Calculated properties

We ran hybrid DFT (HSE06) on ZrO2:Sr,Mo (6.25 and 6.25 cat%, respectively) in the monoclinic P21/c phase (stress-free, one quasi-random Zr28Sr2Mo2O64 cell) (remark: not checked against measurements) and found that its calculated electronic band gap (counting any defect levels) is 3.7 eV.
When a Ga atom (bonded to 5 O; to 4 O without the defect; 2.51 Å from the defect) at interstitial H (charge -1; as a hydroxyl; nearest metals Zn at 2.4 Å, Zn at 2.4 Å, Ga at 2.5 Å, In at 2.9 Å and Ga at 2.9 Å) in amorphous InGaZnO4 of low density (5.53 g/cm³) is calculated with DFT (r2SCAN) (remark: such values missed their lab check; a learned potential made the glass; metals trap two of the electrons, and in HSE06 such forms are almost never as stable as charge +1; includes a lasting rearrangement of the glass), the quadrupole interaction constant C_Q of the ⁷¹Ga nucleus is 21.0 MHz and the electric-field-gradient (EFG) asymmetry η is 0.88.
When the gas-phase dissociation SH(OMe) → S(OMe) + H is calculated with CCSD(T)//ωB97X-D3(BJ) (remark: not checked against measurements), the bond dissociation energy at 0 K is 3.26 eV.
When layered hexagonal AlN doped with 41.7 cat% Sc, held flat (clamped to the wurtzite phase's (0001) plane at +1% biaxial strain, one quasi-random Al28Sc20N48 cell) is calculated with r²SCAN+rVV10, the average Bader charge of Al is 2.51 e, the average Bader charge of Sc is 1.86 e and the average Bader charge of N is -2.24 e.